Simulation summary

PBEsol run on AgCuHgPbS4 [I-4] finished: near-Fermi-level density of states (DOS, window half-width ≈ 0.2 eV) = 0.225 states/eV per atom
mBEEF run on FePtTi2 [P4/mmm] finished: near-Fermi-level density of states (DOS, window half-width ≈ 0.2 eV) = 0.833 states/eV per atom, mean Fermi speed = 2.734 10⁵ m/s
TM run on Se4Ti3 [C2/m], under an applied pressure of 4 GPa finished: near-Fermi-level density of states (DOS, window half-width ≈ 0.2 eV) = 0.692 states/eV per atom, spin polarisation near the Fermi level = 6.59 %
AM05 run on As2BIn3N2 [Cm] finished: near-Fermi-level density of states (DOS, window half-width ≈ 0.2 eV) = 0.100 states/eV per atom
PBEsol run on Co3Ga2Zn2 [R-3m] (remark: doubtful: the average over energy may be far from the value at the Fermi level itself, and can even change the other way) finished: near-Fermi-level density of states (DOS, window half-width ≈ 0.2 eV) = 0.798 states/eV per atom
r2SCAN run on MgMoZr2 [P4/mmm], +2.25% strain along the [001] axis, no transverse cell relaxation finished: near-Fermi-level density of states (DOS, window half-width ≈ 0.2 eV) = 0.925 states/eV per atom, mean Fermi speed = 3.139 10⁵ m/s, elastic strain energy = 2.394 meV/atom, uniaxial stress (tension positive) = 1.666 GPa
PBEsol+SOC run on GeWZr [P4/nmm] finished: near-Fermi-level density of states (DOS, window half-width ≈ 0.2 eV) = 0.612 states/eV per atom
OFR2 run on Bi2FeNb6 [P-62m] finished: near-Fermi-level density of states (DOS, window half-width ≈ 0.2 eV) = 0.785 states/eV per atom